formula	space group	system	method	remark	result
β-trisilicon tetranitride	-	Hf-for-Si substitution	DFT (r2SCAN)	this charge state isn't settled	distance between Hf and its nearest neighbor N in the +1 charge state 1.96 Å; magnitude of the Hf displacement from its lattice site for defect charge +1 0.15 Å
ordered Sc0.125Al0.875N	Cm	Hf-for-Sc substitution, an ordered alloy	hybrid DFT (HSE06)	-	distance between Hf and its nearest neighbor N in the +1 charge state 2.01 Å; magnitude of the Hf displacement from its lattice site for defect charge +1 0.01 Å; distance between Hf and its nearest neighbor N in the 0 charge state 2.02 Å; magnitude of the Hf displacement from its lattice site for defect charge 0 0.12 Å